DFT results

Compound, System, Theory, Remark, Mean electronic dielectric constant
Pca2₁ HfO2 with Sr on 6.25% and W on 6.25% of the cation sites, "stress-free, one quasi-random Hf28Sr2W2O64 cell", DFT-PBEsol, not checked against measurements, 5.25
polar orthorhombic (Pca21) Hf0.5Zr0.5O2 with Ba on 3.12% of the cation sites and W on 3.12% of the cation sites, "stress-free, one quasi-random Hf15Zr15BaWO64 cell", DFT (r2SCAN), not checked against measurements, 4.91
Pca2₁ Hf0.5Zr0.5O2 with Sr on 6.25% and Nb on 12.5% of the cation sites, "stress-free, one quasi-random Hf13Zr13Nb4Sr2O64 cell", DFT (r2SCAN), not checked against measurements, 4.99
monoclinic (P21/c) Hf0.75Zr0.25O2 with Ca on 3.12% of the cation sites and compensating vacancies on 1.56% of the O sites, "stress-free, one quasi-random Hf23Zr8CaO63 cell", DFT (LDA), not checked against measurements, 4.99
"tetragonal Hf0.5Zr0.5O2:Y,V (P42/nmc, 9.38% Y and 9.38% V relative to all cations)", "stress-free, one quasi-random Hf13Zr13Y3V3O64 cell", DFT-PBEsol, not checked against measurements, 5.49
"monoclinic Hf0.5Zr0.5O2, space group P21/c, with La on 6.25% and W on 3.12% of cation sites", "stress-free, one quasi-random Zr15Hf14La2WO64 cell", hybrid DFT (HSE06), not checked against measurements, 4.42
P21/c-phase Hf0.5Zr0.5O2 with 3.12% of the cation sites taken by Y and 1.56% of the anion sites taken by F, "stress-free, one quasi-random Zr16Hf15YO63F cell", DFT (r2SCAN), not checked against measurements, 4.65
"Hf0.75Zr0.25O2 in the tetragonal P42/nmc structure with Y replacing 12.5% of the cations, charge-balanced by vacancies on 3.12% of the O sites", "stress-free, one quasi-random Hf21Zr7Y4O62 cell", DFT (LDA), not checked against measurements, 5.16